First-principles data

a-SiO2, reaction Si-O + CH3OH → Si-OCH3 + H-O of one molecule with one Si-O bond, at one 1.62 Å bond picked for a low product, with the attacked Si bonded to 4 O, and the leaving O to 2 Si at an angle of 143° to the bond, with the molecule beside it, before it reacts; r2SCAN+rVV10 (remark: a learned potential made the glass); leaving-group distance d(Si–O_lg) at the attacked Si 1.62 angstrom; distance of the molecule's oxygen atom from the attacked silicon atom 2.77 angstrom; O–H distance (O from the molecule, H the transferred atom) 0.97 angstrom; O···H distance (leaving atom to transferred atom) 3.20 angstrom